Within r2SCAN+rVV10, initially unpassivated molybdenum (110) surface with hydrogen adsorbed to an areal density of 7.2 atoms/nm² (0.84 nm² cell) (remark: from a provisional projection) is found to have an initial mean ICOHP of intact Mo–Mo backbonds, surface Mo later bonded to 2 added H of -2.27 eV and a mean ICOHP of remaining molybdenum–molybdenum back bonds after the modification at surface Mo attached to 2 added H of -2.07 eV.